Computed values

* Cd$_2$SnO$_4$ (cadmium stannate), film, in (010) orientation,, about 10 Å thick, with Zn for the outermost Cd: HSE06@PBE computed minimum direct band gap 2.456 eV
* PtPdGeSi (010) surface [P2$_1$/m], 7.2 Å film: SevenNet-0 (machine-learned potential) γ$_{surf}$ 0.8 J m⁻²
* wurtzite ZnO [P63mc], neutral Zn vacancy, 36-atom cell, Zn-rich: PBE (remark: doubtful: it includes the strain energy of another functional's geometry) formation energy 5.9 eV
* orthorhombic iron tetraboride, molybdenum replacing iron ($\mathrm{Mo_{Fe}}$), 1 in 8: revTPSS near-Fermi-level density of states (DOS, window half-width ≈ 0.4 eV) 0.305 states/eV per atom
* ZrTiN2 [C2/m]: PET-MAD-S 1.6 (machine-learned potential) volume 11 A^3/atom
* Al3N2P [P3m1]: r2SCAN formation energy from the elements -1.1 eV per atom
* Ti$_2$MoCo$_2$Si$_3$ [Cmcm]: SevenNet-l3i5 (machine-learned potential) volume 13 A^3/atom
* Pb$_4$S$_2$TeSe [Fmm2]: LDA (remark: doubtful: it includes the strain energy of another functional's geometry) enthalpy of mixing ΔH$_{mix}$ from the Pmm2 end members Pb$_2$STe and Pb$_2$SSe 8.426 meV atom⁻¹
* alpha-alane (AlH$_3$), (11-20) surface plane, 6.7 Å film: PBE EA 4.2 eV
* SrPd$_2$BiP (110) surface [I4mm], 8.9 Å film: r2SCAN (remark: doubtful: the cells may differ in a second way, such as a distortion that only some of them made, so their differences needn't come from the stated change) work function φ 3.6 eV
* PtPdSi$_2$ [Pmn2$_1$], neutral silicon vacancy ($\mathrm{V_{Si}}$) (site 2 of 2), under +1.6% of biaxial strain in the (001) plane (on the ordered crystal's own axes), 32-atom cell: PBE near-Fermi-level density of states (DOS, window half-width ≈ 0.4 eV) 0.240 states/eV per atom
* wurtzite aluminum nitride [P6$_3$mc]: PBE ε$_s$ 9; vs measured: static permittivity = 9.1 (hexagonal)
* In$_3$Al$_6$CN$_8$ [P1], far pair: r2SCAN+D4 net spin magnetisation per cell 2 Bohr magnetons, largest on-site spin moment 0.391 Bohr magnetons
* Mg3Ti2O7 [Cmc21], V substituting for Ti, 25% V: r2SCAN net spin magnetisation per cell 1.001 Bohr magnetons, largest on-site spin moment 0.953 Bohr magnetons
* B2 NiGa [Pm-3m]: PBE near-Fermi-level density of states (DOS, window half-width ≈ 0.4 eV) 0.478 states/eV per atom
* CoAu [P4/mmm]: EAM (force field) θ$_D$^el 249.8 K
* Zr2CSe [R-3m]: r2SCAN (remark: doubtful) near-Fermi-level density of states (DOS, window half-width ≈ 0.4 eV) 0.282 states/eV per atom
* IrNiGe$_2$ (100) surface [Pmn2$_1$], 3.6 Å film: PBEsol γ$_{surf}$ 1.4 J m⁻²
* galena (lead(II) sulfide) [Fm-3m], (001) surface plane, 12.1 Å film: r2SCAN+rVV10 EA 2.9 eV; vs measured: PbS (Fm-3m): electron affinity = 4.6 eV (300 K)
* CdGeN$_2$ (cadmium germanium nitride) [R3m], (11-20) surface plane, 10.0 Å film: PBE γ$_{surf}$ 0.5 J m⁻²
* CdZn$_3$O$_4$ [Cm]: PBEsol (remark: doubtful: the gap is so narrow that the bands may be inverted) m$_h$* (harmonic average over directions) 0.193 mₑ
* LuGaO3 [R3c], (11-20) surface, 5.4 Å film: PBE EA 3.8 eV
* KLaTi$_2$O$_6$ [I-42m]: r2SCAN (remark: doubtful) effective mass of electrons 1.13 mₑ
* HfZrW$_4$ [F-43m]: PBE lattice parameter a 7.638 Å, theoretical density 14.98 g cm⁻³, mean nearest-neighbour (NN) spacing 2.855 Å, average distance from W to its 6 nearest neighbors 2.700 Å
* PtPd5Si3 [Amm2], (010) surface, 5.6 Å film: r2SCAN γ$_{surf}$ 1.6 J m⁻²
* NiCu2Zn [P4/mmm], neutral Cu vacancy, under -1.6% of biaxial strain in the (001) plane, 32-atom cell: PBEsol average outward movement of the atoms coordinating the defect site -0.032 Å, maximum atomic displacement in the host lattice 0.069 Å
* SnGe$_2$SeTe$_2$ (010) surface [Cm], 8.3 Å film: r2SCAN ionization potential 4.8 eV
* CdAl$_4$ [R-3m]: optB88-vdW (remark: doubtful) near-Fermi-level density of states (DOS, window half-width ≈ 0.4 eV) 0.366 states/eV per atom
* Ge$_{11}$Si$_4$C [Pm]: PBE near-Fermi-level density of states (DOS, window half-width ≈ 0.4 eV) 0.083 states/eV per atom
* Ti$_2$TaAl$_5$ [P4/mmm], neutral tantalum antisite on the titanium site ($\mathrm{Ta_{Ti}}$) (next to 12 Al), 32-atom cell, from the pure elements: PET-MAD-S 1.6 (machine-learned potential) formation energy 0.7 eV
* MgZnO$_2$ (010) surface [C2/m], 7.5 Å film: MACE-MPA-0+D3(BJ) (machine-learned potential) γ$_{surf}$ 2.2 J m⁻²
* Pb$_3$SnI$_8$ [P2/m], free-standing 2D crystal, 1 layer: PBE+D3(BJ) cleaving energy 0.2 J m⁻²